Within rev-vdW-DF2, HCl (No. 36) is found to have a volumetric mass density of 1.61 g cm⁻³ and an E_compound − E_competing phases of -463 meV/atom. Experimentally, HCl (Cmc21) has a density of 1.507 g/cm³ (rhombic, 81 K). Pt3SmH3 (No. 194) was studied in HSE06+D3, where its volumetric mass density equals 15.63 g cm⁻³ and its E_compound − E_competing phases equals -19 meV/atom.